First-principles data

Crystal & Symmetry & Case & Theory & Remark & Result \\
\hline
GeSi3 & P-4m2 & La on Ge's site, an ordered alloy & r2SCAN with HSE06 band edges & a charge may not be stable; this method missed its lab check on levels & zero phonon line (hole capture at charge -1) 0.49 eV \\
InAl7N8 & Cm & interstitial C, an ordered alloy & HSE06 & a lower state may be missing; this method missed its lab check on levels & zero phonon line (electron capture at charge +2) 2.56 eV; relaxation energy (electron capture at charge +2) 1.52 eV; mean phonon energy (electron capture at charge +2) 115 meV; classical barrier to nonradiative capture (electron capture at charge +2) 0.18 eV; emission peak if radiative (electron capture at charge +2) 1.03 eV; emission width at 300 K (electron capture at charge +2) 1.00 eV \\